Computed values

Formula & Symmetry & System & Theory & Formation energy for E$_{F}$ in the middle of the band gap [eV] \\
\hline
orthorhombic ZrS$_{3}$ & #63 & S-site N (N$_{S}$), Wyckoff site 8g, x = 0.2, y = 0.91, z = 0.25, growth conditions minimizing the defect's E$_{form}$ & r2SCAN+rVV10 with HSE06 band edges & 2.56 \\